compound & symmetry & theory & frequency of the strongest IR mode [cm-1] & intensity of the strongest IR band [km/mol] & total intensity of the IR-active modes [km/mol] & highest LO frequency of the IR-active modes [cm-1] \\
\hline
FeC2O4·2H2O & C2/c & r2SCAN+U+rVV10 and HSE06 & 3414 & 3775 & 11525 & 3522 \\
LuGG & Ia-3d, no. 230 & DFT (r2SCAN) & 301 & 3898 & 13175 & 726 \\
HfGeSe3 & Pnma, no. 62 & r2SCAN+rVV10 and r2SCAN & 118 & 486 & 1185 & 242 \\
dicesium carbonate & P21/c, no. 14 & DFT (r2SCAN) & 1390 & 1376 & 3166 & 1464 \\
CaCuGe2O6 & C2/c & r2SCAN and HSE06 & 750 & 1118 & 5948 & 873 \\
NbK3S4 & Pnma, no. 62 & r2SCAN+rVV10 and r2SCAN & 440 & 464 & 1767 & 472 \\
CoFeO(BO3) warwickite & Pnma & r2SCAN+U and HSE06 & 1150 & 1560 & 5985 & 1429 \\
Ba2GeTe2S2 & P21/m, no. 11 & r2SCAN+rVV10 and r2SCAN & 250 & 300 & 1490 & 390 \\
BaY2O4 & Cmcm & DFT (r2SCAN) & 212 & 1692 & 5977 & 600 \\
α-dicobalt diphosphate & P21/c, no. 14 & r2SCAN+U and HSE06 & 1044 & 1571 & 8351 & 1242 \\
La3ScO6 & R-3 & DFT (r2SCAN) & 254 & 2524 & 9950 & 582 \\
Hf3Ba4O10 & I4/mmm, no. 139 & DFT (r2SCAN) & 250 & 3863 & 18370 & 683 \\